Computed values

GGA-PBEsol gives La2Pt4GaAl3 (P-4m2) (remark: without LO-TO splitting) a top optical phonon of 341 cm-1.

r2SCAN+rVV10 gives F3 Ga1 V1 (Pm$\bar{3}$m, No. 221) a mean electron mass of 0.49 m_e.